Simulation summary

1. Sr₂HfRuO₆ (#87), (100) plane strained biaxially by +2%: GGA-PBE lattice parameter c 8.294 Å, mass density 6.801 g/cm3, average distance from each atom to its closest neighbor 2.151 Å, distance from strontium to the closest atom in its first coordination shell 2.663 Å, longest Sr–neighbour distance in the first coordination sphere 3.134 Å, strain perpendicular to the (100) plane -1.631 %